DFT results

At the r2SCAN+rVV10 with HSE06 band edges level, a Si interstitial ($\mathrm{Si_{i}}$) in Al$_2$SbAs in P-4m2 (ordered alloy, at the chemical-potential limit that minimizes the defect formation energy, μ_Si = 0 eV referenced to the element) (remark: a lower state may be missing; an unsure finite-size correction; not checked against measurements) shows an E$_f$(q = +3, E$_F$ = E$_{VBM}$) of 2.20 eV. According to HSE06 ΔSCF on r2SCAN geometries, a metal with a share of the trapped electrons at interstitial H (charge -1; with two electrons trapped on metals) in amorphous gallium zinc oxide with an atomic Ga:Zn ratio of 1:5 (remark: not checked against measurements; a learned potential made the glass; without the cell's charged background, about 0.2 eV higher per unit of positive charge; most sites may ionize in a larger cell; most sites include a lasting rearrangement of the glass; most sites are probably less stable than at charge +1) has a Zn 2p core-level shift (CLS) averaged over 42 Zn sites and referenced to the mean Zn binding energy in the defect-free film of -0.23 eV, a lowest shift in Zn 2p core-electron binding energy (ΔCEBE) among 42 zinc sites, measured from the zinc mean in the defect-free film of -1.08 eV, a XPS binding-energy shift of Zn 2p from the zinc average in the defect-free film (highest value among 42 sites where the probed atom is Zn) of 0.61 eV, a Zn 2p XPS binding-energy shift from the element's average in the defect-free film (mean over the 9 sites 2-fold coordinated by O) of -0.04 eV and a Zn 2p XPS binding-energy shift from the element's average in the defect-free film (mean over the 33 sites 3-fold coordinated by O) of -0.28 eV. According to transition-state theory on HSE06-D3(BJ)//r2SCAN+rVV10 with a ωB97M-V cluster correction, the etch step (*Ge)GeBr3 + HCl(g) → *GeH + GeBr3Cl(g) (HCl breaking the last Ge-Ge back bond) on hydrogen-terminated germanium (111) with one Ge-H bond per top-layer atom (cell area 1.25 nm²) (remark: r2SCAN+rVV10 missed its lab check on barriers; a barrierless path may exist) has a log10 of the rate of passage through the TS in s⁻¹ per free site from the gas-phase reactant at 1 Torr and 25 °C of -37.3, a log10 of the rate of passage through the TS in s⁻¹ per free site from the gas-phase reactant at 1 Torr and 250 °C of -20.0, a log10 of the rate of passage through the TS in s⁻¹ per free site from the gas-phase reactant at 1 Torr and 600 °C of -10.7, a log10 k (k in s⁻¹, reaction from the adsorbed state, 25 °C) of -32.0 and a log10 k (k in s⁻¹, reaction from the adsorbed state, 250 °C) of -13.3. At the RPBE on rescaled r2SCAN geometries level, a free-standing 0.87 nm thick (110) film of Ru$_2$Al$_3$ in I4/mmm (conduction along [1-10] at 300 K, 4 atomic planes thick) (remark: not checked against measurements) shows a ballistic conductance per unit width at E − E$_F$ = -0.2 eV of 7.55 G₀/nm, a ballistic conductance per unit width at E − E$_F$ = -0.1 eV of 6.64 G₀/nm, a ballistic conductance per unit width at E − E$_F$ = +0.1 eV of 5.24 G₀/nm and a ballistic conductance per unit width at E − E$_F$ = +0.2 eV of 4.57 G₀/nm. At the RPBE//r2SCAN+rVV10 level, the etch reaction LaCl3(s) + 3 H2O(g) → La(OH)3(g) + 3 HCl(g) of LaCl$_3$ bulk phase in P63/m (remark: only r2SCAN+rVV10 has a lab check's verdict) shows an overall ΔE per removed atom of 3.40 eV. According to r2SCAN on r2SCAN+rVV10 geometries, intact adsorbed H2O2 on clean anatase TiO$_2$(101) (areal coverage of 0.86 per square nanometer) has a vacuum-level shift upon adsorption (vs. the adsorbate-free surface) of 0.15 eV. At the r2SCAN+rVV10 level, polar orthorhombic Hf$_{0.5}$Zr$_{0.5}$O$_2$ (Pca2₁) with N on 3.12% of anion sites, charge-compensated by vacancies on 1.56% of O sites ((111) layer biaxially strained by +2%, one Hf$_{16}$Zr$_{16}$O$_{61}$N$_2$ quasirandom cell, no configurational averaging) shows a volume per cation of 34.41 Å3, a d$_{polar}$, anion average, referenced to fluorite sites of 0.254 Å and a mean biaxial stress (tension positive) of 6.9 GPa. According to GGA-PBEsol, interstitial B at the prismatic ⟨a⟩ edge dislocation in Ti in P6$_3$/mmc (b = 1/3⟨11-20⟩, line direction [0001], slip plane (1-100), one defect per 9.2 Å of dislocation line) has a shortest interatomic distance to B at the core of 2.15 Å, a Löwdin charge on B at the dislocation core of -1.08 e, a distance of the lowest-energy site from the dislocation core centre of 6.9 Å and an excess Voronoi volume of its most stable site in the clean dislocation core of 4.0 %.